Calculated properties

Task: estimate the PBE+D3(BJ) result for CsRbF2 [No. 123].
Answer: energy of mixing from RbF and CsF in the Fm-3m structure 11.13 meV/atom